{"formula": "Heusler NbNi2Ga", "sg": "Fm-3m", "xc": "r2SCAN", "lowest optical-branch frequency at the BZ center (negative for an imaginary mode) [1/cm]": 126.1}
{"formula": "Al₂CuLiSe₄", "sg": "I-4, #82", "xc": "r2SCAN", "remark": "without LO-TO splitting", "top zone-centre optical mode [1/cm]": 382}
{"formula": "TaRuAs", "sg": "F-43m", "case": "-1.5% biaxial strain in the (111) plane", "xc": "r2SCAN", "strain energy per atom [meV per atom]": 8.388, "avg. in-plane stress (+ = tension) [GPa]": -5.090}
{"formula": "CaCl₂N₂", "sg": "C2/m, #12", "xc": "optB86b-vdW", "calculated band gap [eV]": 5.33}
{"formula": "MoW3O12", "sg": "Cm", "xc": "PBEsol", "remark": "doubtful", "mean clamped-ion dielectric constant": 5.935, "isotropically averaged refractive index n(λ → ∞)": 2.436}
{"formula": "Lu₂Se₇Si₂", "sg": "C2/m, #12", "xc": "MACE-MPA-0 (machine-learned potential)", "GH [GPa]": 19.95, "E_VRH [GPa]": 52.23, "Voigt-Reuss-Hill Poisson ratio ν_VRH": 0.309, "polycrystalline longitudinal sound velocity [km s⁻¹]": 3.769, "shear sound speed (polycrystalline) [km s⁻¹]": 1.981, "elastic Debye temperature θD [K]": 216.0}
{"formula": "HfTi3P2", "sg": "I4mm", "xc": "MACE-MPA-0 (machine-learned potential)", "elastic modulus C44 [GPa]": 88.44, "Voigt-Reuss-Hill Poisson ratio ν_VRH": 0.264, "polycrystalline longitudinal sound velocity [km s⁻¹]": 6.117, "shear sound speed (polycrystalline) [km s⁻¹]": 3.466, "elastic Debye temperature θD [K]": 462.3}
{"formula": "zinc pyroarsenate (Zn₂As₂O₇)", "sg": "C2/c, #15", "xc": "MACE-MPA-0 (machine-learned potential)", "E_form [eV per atom]": -1.46}
{"formula": "Al₃BN₂P₂", "sg": "P-4m2, #115", "xc": "HSE06", "cell volume per atom [A^3/atom]": 12.8}
{"formula": "Co₂Ge₂Ni", "sg": "R3m, #160", "case": "at a pressure of 8 GPa", "xc": "PBEsol", "lowest optical-branch frequency at the BZ center (negative for an imaginary mode) [1/cm]": 148.6}
{"formula": "BaO₃Sr₂", "sg": "Cmcm, #63", "xc": "r2SCAN", "average distance from Sr to its 6 nearest neighbors [Å]": 2.598}
{"formula": "AgCu₂Mg", "sg": "I4/mmm, #139", "xc": "r2SCAN", "cell volume per atom [A^3/atom]": 14.5}
{"formula": "AlGaN₂", "sg": "P-4m2, #115", "case": "ε_biax = -0.8% in the (001) plane", "xc": "GW (G₀W₀@r2SCAN)", "remark": "doubtful: the differences between the cells may be largely numerical noise or rounding", "calculated band gap [eV]": 4.48}
{"formula": "BeS₂Zn", "sg": "P-4m2, #115", "xc": "WC", "effective mass of electrons [m₀]": 0.41}
{"formula": "BaYF5", "sg": "P4/mmm", "case": "-1.5% biaxial strain in the (001) plane", "xc": "r2SCAN", "unit-cell parameter a [Å]": 3.801, "cell parameter along the c axis [Å]": 6.716, "density [g/cm^3]": 5.498, "mean nearest-neighbor separation [Å]": 2.394, "shortest center-to-vertex distance in the F coordination polyhedron [Å]": 2.276, "distance from F to its farthest first-shell neighbor [Å]": 2.837}
{"formula": "A15 iron", "sg": "Pm-3n, #223", "case": "under biaxial strain of +2.4% in the (001) plane, other dimensions fixed", "xc": "MEAM (force field)", "remark": "without LO-TO splitting", "top zone-centre optical mode [1/cm]": 371}
{"formula": "AlIn₃P₄", "sg": "I-42m, #121", "xc": "PBEsol", "elastic Debye temperature θD [K]": 330.4}
{"formula": "BiLi₂SbSe₄", "sg": "P2/m, #10", "xc": "HISS+SOC", "calculated band gap [eV]": 1.01}
{"formula": "AlPd₂SbZr₂", "sg": "I-42d, #122", "xc": "PET-OMat-S (machine-learned potential)", "E_form [eV per atom]": -0.76}
{"formula": "lanthanum tantalate (LaTaO₄)", "sg": "Cmc2₁, #36", "xc": "HSE06", "calculated band gap [eV]": 5.05}
{"formula": "InLa₃Mg₂", "sg": "P4/mmm, #123", "xc": "SevenNet-0 (machine-learned potential)", "GH [GPa]": 9.28, "E_VRH [GPa]": 25.84, "elastic modulus C11 [GPa]": 45.18, "elastic modulus C12 [GPa]": 37.98, "elastic modulus C13 [GPa]": 37.22, "elastic modulus C33 [GPa]": 44.77}
{"formula": "BaNbO₆Ta", "sg": "Cm, #8", "xc": "r2SCAN", "maximum zone-centre vibrational frequency of the computational cell [1/cm]": 850.4, "mixing energy relative to BaTa₂O₆ and BaNb₂O₆ in the C2/m structure [meV per atom]": -0.148}
{"formula": "CoIrNb", "sg": "P6₃/mmc, #194", "case": "at a pressure of 12 GPa", "xc": "r2SCAN", "ΔV/V [%]": -3.811}
{"formula": "RbAu3Si", "sg": "R3m", "case": "+0.5% biaxial strain in the (11-20) plane", "xc": "optB88-vdW", "remark": "doubtful: the gap is so narrow that the bands may be crossed or inverted", "calculated direct band gap [eV]": 0.210}